Calculated properties

1. SnSiO4 [I-4], -3.6% uniaxial strain along [100]: HSE06+BSE binding energy of the lowest direct exciton 1.496 eV, energy of the lowest bright exciton 4.201 eV, refractive index at 589 nm with excitons 1.711
2. monoclinic Al2Ba2O5 [C2/m]: HSE06+BSE binding energy of the lowest direct exciton 0.841 eV, energy of the lowest bright exciton 5.016 eV, refractive index at 589 nm with excitons 1.945
3. tetragonal InKH2F4 [I422]: HSE06+BSE binding energy of the lowest direct exciton 1.067 eV, energy of the lowest bright exciton 4.071 eV, refractive index at 589 nm with excitons 1.877
4. shirokshinite (Mg2NaKSi4O10F2): HSE06+BSE binding energy of the lowest direct exciton 1.015 eV, energy of the lowest bright exciton 6.250 eV, refractive index at 589 nm with excitons 1.605
5. trigonal ZrKCsF6 [P312], (10-10)-plane biaxial strain: -1.5%: HSE06+BSE binding energy of the lowest direct exciton 3.830 eV, energy of the lowest bright exciton 6.072 eV, refractive index at 589 nm with excitons 1.497
6. trigonal AlLiRb2F6 [P-3m1], (11-20)-plane biaxial strain: -2%: HSE06+BSE binding energy of the lowest direct exciton 1.651 eV, refractive index at 589 nm with excitons 1.463
7. rhombohedral CdSiF6 [R-3]: HSE06+BSE binding energy of the lowest direct exciton 1.606 eV, refractive index at 589 nm with excitons 1.495
8. MoO3-II [P21/m]: HSE06+BSE binding energy of the lowest direct exciton 1.177 eV, energy of the lowest bright exciton 2.999 eV, refractive index at 589 nm with excitons 2.449; vs experiment: MoO3 (Pnma): refractive index 2.3
9. monoclinic TiMg2O4 [C2/m], lattice fixed to that of Mg2HfO4: HSE06+BSE binding energy of the lowest direct exciton 1.221 eV, energy of the lowest bright exciton 3.204 eV, refractive index at 589 nm with excitons 2.174; vs experiment: unstrained TiMg2O4 (cubic, Fd-3m): refractive index 1.959 (at 589 nm)
10. orthorhombic LaBr2I [Cmcm]: G0W0+BSE (remark: doubtful) binding energy of the lowest direct exciton 0.615 eV, refractive index at 589 nm with excitons 2.172
11. monoclinic ScO2 [C2/m]: HSE06+BSE binding energy of the lowest direct exciton 0.738 eV, energy of the lowest bright exciton 4.658 eV, refractive index at 589 nm with excitons 2.171
12. LaYTa2O8 [P2]: HSE06+BSE (remark: doubtful) binding energy of the lowest direct exciton 1.012 eV, refractive index at 589 nm with excitons 2.177
13. SrBaO4 [C2], on the lattice of SrCaO4: HSE06+BSE binding energy of the lowest direct exciton 1.016 eV, refractive index at 589 nm with excitons 1.928
14. tetragonal VNa2KO4 [I-42m], at 7.5 GPa: HSE06+BSE binding energy of the lowest direct exciton 2.589 eV, energy of the lowest bright exciton 3.457 eV, refractive index at 589 nm with excitons 1.846
15. cubic ordered LiCl0.75Br0.25 [Pm-3m], +2.4% biaxial strain in (001), no Poisson relaxation: HSE06+BSE binding energy of the lowest direct exciton 0.690 eV, energy of the lowest bright exciton 6.323 eV, refractive index at 589 nm with excitons 1.879
16. monoclinic BaHBrCl [Pm]: HSE06+BSE binding energy of the lowest direct exciton 0.727 eV, refractive index at 589 nm with excitons 1.942